Simulation summary

compound	symmetry	system	functional	remark	isotropic HFCC of ²⁹Si [MHz]	anisotropic ²⁹Si hyperfine constant b (A∥ = a + 2b) [MHz]
4H-SiC	-	chlorine on the carbon site next to a carbon-on-silicon antisite, 4H polytype, charge 0, spin 1/2, on the hexagonal site of C and the quasi-cubic site of Si, about Cs symmetry, nucleus: Si with 3 C at 1.83 Å, 1 Cl at 2.51 Å and 2 Si at 2.64 to 2.65 Å, with the most spin	HSE	the isotropic part lacks core polarization	-129	-46.3
zinc-blende SiGe	F-43m	Cr on Si's site, an ordered alloy, charge 0, spin 1, about Td symmetry, nucleus: Si with 4 Ge at 2.40 Å, 6.79 Å from the atom with the most spin, mean of 12 alike	DD-PBE0 on HSE06 geometries	may be spin-contaminated; the isotropic part lacks core polarization	-0.71	0.06
Si-I	-	sulfur at a substitutional site, charge +1, spin 1/2, about Td symmetry, nucleus: Si with 4 Si at 2.35 to 2.36 Å, 3.86 Å from the atom with the most spin, mean of 12 alike	PBEsol on HSE06 geometries	the isotropic part lacks core polarization	-2.87	-0.42
monoclinic HfO2	P2_1/c	copper interstitial next to silicon on the hafnium site, charge 0, spin 1/2, about C1 symmetry, nucleus: Si with 3 O at 1.64 to 1.67 Å, 1 Cu at 2.16 Å and 1 Hf at 2.85 Å, part of the defect, 2.16 Å from the atom with the most spin	r2SCAN on HSE06 geometries	the isotropic part lacks core polarization	-765	-33.0
alpha-quartz SiO2	P3221	C on O's site next to interstitial K, charge +1, spin 1, about C1 symmetry, nucleus: Si with 3 O at 1.59 to 1.63 Å and 1 C at 1.82 Å, 1.82 Å from the atom with the most spin	r2SCAN on HSE06 geometries	the isotropic part lacks core polarization	36.4	1.75
zircon-type ZrSiO4	-	vacant silicon site next to a vacant oxygen site, charge -1, spin 1/2, about C1 symmetry, nucleus: Si with 4 O at 1.62 to 1.63 Å, 5.49 Å from the atom with the most spin	HSE	this charge is never the stable one; the isotropic part lacks core polarization	-0.55	-0.18
beta-Si3N4	P6_3/m	boron on the silicon site next to aluminum on the silicon site, charge -1, spin 1/2, about Cs symmetry, nucleus: Si with 4 N at 1.71 to 1.78 Å, 1.78 Å from the atom with the most spin	r2SCAN on HSE06 geometries	the isotropic part lacks core polarization	29.3	-0.50
c-BN	-	silicon on the boron site next to oxygen on the nitrogen site, charge +1, spin 1/2, about Cs symmetry, nucleus: Si with 1 O at 1.66 Å and 3 N at 1.69 to 1.75 Å, part of the defect, 2.54 Å from the atom with the most spin	PBEsol on HSE06 geometries	this charge is never the stable one; the isotropic part lacks core polarization	-117	-18.0
sinoite (Si2N2O)	-	vanadium on the silicon site, charge 0, spin 1/2, about C1 symmetry, nucleus: Si with 1 O at 1.62 Å and 3 N at 1.70 to 1.73 Å, 3.01 Å from the atom with the most spin	DD-PBE0 on HSE06 geometries	the isotropic part lacks core polarization	-9.69	-1.33
zircon-type HfSiO4	-	titanium on the hafnium site, charge -1, spin 1/2, about D2d symmetry, nucleus: Si with 4 O at 1.61 to 1.63 Å, 2.97 Å from the atom with the most spin, mean of 2 alike	PBEsol on HSE06 geometries	the isotropic part lacks core polarization	-0.53	-0.53
monoclinic ZrO2	P21/c	Hf on Zr's site next to Si on Zr's site, charge -1, spin 1/2, about C1 symmetry, nucleus: Si with 3 O at 1.66 to 1.69 Å, part of the defect and with the most spin	HSE	the isotropic part lacks core polarization	-1639	-60.6
A-La2O3	-	silicon on the lanthanum site next to fluorine on the oxygen site, charge +1, spin 1/2, on the O site with 6 La at a mean 2.73 Å, about C1 symmetry, nucleus: Si with 4 O at 1.65 to 1.68 Å, part of the defect, 3.97 Å from the atom with the most spin	DD-PBE0 on HSE06 geometries	this charge is never the stable one; the cell is far too small for this state; the isotropic part lacks core polarization	-15.4	-0.33